When a P21/m TiS3(001)/P2/c ScNbO4(010) junction is calculated with r²SCAN+rVV10, the work per unit area to separate the interface into two free surfaces is 0.34 J m⁻², the minimum interfacial distance is 3.00 angstrom and the dipole potential step across the interface is -0.33 eV.

When the W(110)/Ta-terminated TaN(0001) (ε-TaN type) interface is calculated with r²SCAN+rVV10, the reversible work per unit area to separate the interface into two free surfaces is 6.27 J m⁻², the adhesion work (no more than twice the surface energy of the metal) is 6.27 J m⁻², the Young's contact angle is 53 deg and the interfacial distance is 2.26 angstrom.

When Fm-3m Pt(110) on P63/mcm Hf5Ge3(10-10) is calculated with r²SCAN+rVV10, the work per unit area to separate the interface into two free surfaces is 5.81 J m⁻², the minimum interfacial distance is 2.46 angstrom and the work function difference (Pt minus Hf5Ge3) is 1.69 eV.

We ran r²SCAN+rVV10 on a P63/mmc Zr2InN(0001)/Cmc21 Ag2GeS3(010) junction and found that its minimum interfacial distance is 2.53 angstrom and its dipole potential step across the interface is -0.11 eV.

We ran r2SCAN on the a-ZrO2/largely disordered Pt3Zr interface, interfacial oxygen 4.5 nm⁻² (remark: a learned potential made the glass) and found that its vacuum WF of the gate electrode with the dielectric removed is 4.878 eV.

We ran r2SCAN on the Si(111)/Gd5Si3 interface, with interfacial Bi and found that its interfacial energy γ is -0.09 J m⁻².

When a Fm-3m CaSe(100)/P-3m1 SrZn2P2(0001) junction is calculated with r²SCAN+rVV10, the work per unit area to separate the interface into two free surfaces is 0.57 J m⁻², the minimum interfacial distance is 2.67 angstrom and the dipole potential step across the interface is -0.93 eV.

We ran r²SCAN+rVV10 on a P4/nmm LaOCl(001)/Fm-3m Rh(100) junction (remark: an idealized interface; this method failed its lab check) and found that its static (relaxed-ion) inverse interfacial capacitance is -0.8 m²/F and its additional equivalent oxide thickness (EOT) including ionic relaxation is -0.3 angstrom.

We ran r²SCAN+rVV10 on an I4/mcm CuAl2(110)/R-3m B13C2(0001) junction and found that its work per unit area to separate the interface into two free surfaces is 2.99 J m⁻², its minimum interfacial distance is 2.10 angstrom and its work function difference (CuAl2 minus B13C2) is -0.43 eV.

When Pm-3m FeCo(110) on R3m BaTiO3(11-20) is calculated with r²SCAN+rVV10, the minimum interfacial distance is 2.06 angstrom and the dipole potential step across the interface is 1.42 eV.

When I-42d ZnGeP2(100) on top of I-42d ZnGeAs2(100), fit 3 is calculated with HSE06 (remark: not checked against measurements), the Ev(ZnGeP2) - Ev(ZnGeAs2) is -0.44 eV and the Ec(ZnGeP2) - Ec(ZnGeAs2) is 0.38 eV.

When a P63/mmc LiNbO2(0001)/R-3 ZnTiO3(0001) junction is calculated with r²SCAN+rVV10, the work per unit area to separate the interface into two free surfaces is 1.88 J m⁻², the minimum interfacial distance is 2.03 angstrom and the dipole potential step across the interface is -2.14 eV.